Calculated properties

DFT-r2SCAN run on Sn5SrBa4O15 (R-3m) finished: ⟨q_Bader⟩(Ba) = 1.58 e, ⟨q_Bader⟩(Sr) = 1.65 e, ⟨q_Bader⟩(Sn) = 2.60 e, ⟨q_Bader⟩(O) = -1.40 e
DFT-r2SCAN run on Sr3YPd8 (R3m) finished: ⟨q_Bader⟩(Sr) = 1.31 e, ⟨q_Bader⟩(Y) = 1.72 e, ⟨q_Bader⟩(Pd) = -0.71 e
DFT-r2SCAN run on Sn7Cu4S16 (R3m) finished: ⟨q_Bader⟩(Cu) = 0.60 e, ⟨q_Bader⟩(Sn) = 1.66 e, ⟨q_Bader⟩(S) = -0.88 e
DFT-r2SCAN run on K2HF (R-3m) finished: ⟨q_Bader⟩(K) = 0.83 e, ⟨q_Bader⟩(H) = -0.77 e, ⟨q_Bader⟩(F) = -0.88 e
DFT-r2SCAN run on Al7Au2Sr3 (R-3m) finished: ⟨q_Bader⟩(Sr) = 1.27 e, ⟨q_Bader⟩(Au) = -2.23 e, ⟨q_Bader⟩(Al) = 0.09 e
r²SCAN+rVV10 run on C14H21NO2S (P1) finished: ⟨q_Bader⟩(C) = 0.00 e, ⟨q_Bader⟩(H) = 0.05 e, ⟨q_Bader⟩(O) = -1.39 e, ⟨q_Bader⟩(N) = -1.43 e, ⟨q_Bader⟩(S) = 3.20 e
DFT-r2SCAN run on BaCsSbF6 (P3) finished: ⟨q_Bader⟩(Cs) = 0.92 e, ⟨q_Bader⟩(Ba) = 1.74 e, ⟨q_Bader⟩(Sb) = 2.23 e, ⟨q_Bader⟩(F) = -0.82 e
DFT-r2SCAN run on Cu4GeP10 (R3m) finished: ⟨q_Bader⟩(Cu) = 0.27 e, ⟨q_Bader⟩(Ge) = 0.47 e, ⟨q_Bader⟩(P) = -0.15 e
r²SCAN+rVV10 run on C8H8N2S2 (P21/c) finished: ⟨q_Bader⟩(C) = 0.06 e, ⟨q_Bader⟩(H) = 0.27 e, ⟨q_Bader⟩(N) = -1.29 e, ⟨q_Bader⟩(S) = -0.05 e
r²SCAN+rVV10 run on VLiRb2Te4 (Fddd) finished: ⟨q_Bader⟩(Rb) = 0.80 e, ⟨q_Bader⟩(Li) = 0.87 e, ⟨q_Bader⟩(V) = 1.16 e, ⟨q_Bader⟩(Te) = -0.91 e
DFT-r2SCAN run on Pt3La5 (P63/mcm) finished: ⟨q_Bader⟩(La) = 1.18 e, ⟨q_Bader⟩(Pt) = -1.97 e
DFT-r2SCAN run on WV4 (R-3m) finished: ⟨q_Bader⟩(V) = 0.37 e, ⟨q_Bader⟩(W) = -1.48 e
r²SCAN+U run on CoBaO2 (P3121) finished: ⟨q_Bader⟩(Ba) = 1.53 e, ⟨q_Bader⟩(Co) = 1.23 e, ⟨q_Bader⟩(O) = -1.38 e
r²SCAN+rVV10 run on Ba6Ge2I3Cl (C2/m) finished: ⟨q_Bader⟩(Ba) = 1.28 e, ⟨q_Bader⟩(Ge) = -2.09 e, ⟨q_Bader⟩(I) = -0.86 e, ⟨q_Bader⟩(Cl) = -0.90 e
r²SCAN+rVV10 run on GaInGeF6 (P3m1) finished: ⟨q_Bader⟩(In) = 0.96 e, ⟨q_Bader⟩(Ga) = 2.19 e, ⟨q_Bader⟩(Ge) = 1.53 e, ⟨q_Bader⟩(F) = -0.78 e
DFT-r2SCAN run on LaTaP2O12S (Cc) finished: ⟨q_Bader⟩(La) = 2.36 e, ⟨q_Bader⟩(Ta) = 3.13 e, ⟨q_Bader⟩(P) = 3.90 e, ⟨q_Bader⟩(S) = 4.14 e, ⟨q_Bader⟩(O) = -1.45 e